Calculated properties

With r²SCAN+rVV10, we obtain for a (10-2)-oriented Mo5Cr11 surface (space group Pm, No. 6) a surface energy per unit area of 3.17 J/m^2. With r2SCAN, we obtain for a (109)-oriented Mn4Fe2Ga3 surface (space group I4/mmm, No. 139) a surface energy per unit area of 1.33 J/m^2. With r2SCAN, we obtain for the (110) surface of B2 YRh (space group Pm-3m) a surface energy per unit area of 1.41 J/m^2. With r²SCAN+rVV10, we obtain for the (110) surface of Ga2Te5 (space group I4/m) a surface energy per unit area of 0.33 J/m^2. With r2SCAN, we obtain for a (101)-oriented Zr8O3N surface (space group P2/m, No. 10) a surface energy per unit area of 1.97 J/m^2. Calculations on the (130) surface of Cs2MnTe2 (space group Ibam) with r2SCAN yield a surface energy per unit area of 0.15 J/m^2. Calculations on the (001) surface of Ca2LaGeN (space group P4/mmm) with r2SCAN yield a surface energy per unit area of 0.93 J/m^2. Calculations on a (20-21)-oriented Sc3CuAl3Si2 surface (space group P-62m, No. 189) with r2SCAN yield a surface energy per unit area of 1.45 J/m^2.